{"formula": "tetragonal intermetallic Ti5VCo4", "sg": "P4/mmm", "xc": "DFT-r2SCAN", "formation energy from the elements [eV per atom]": -0.3}
{"formula": "Nb2S", "sg": "P4/nmm", "xc": "r2SCAN+rVV10", "formation energy from the elements [eV per atom]": -0.8}
{"formula": "trigonal In4Ti8CN3", "sg": "P-3m1", "xc": "DFT-r2SCAN", "formation energy from the elements [eV per atom]": -1.1}
{"formula": "tetragonal MoCrB2 (molybdenum chromium boride)", "sg": "I41md", "xc": "DFT-r2SCAN", "formation energy from the elements [eV per atom]": -0.4}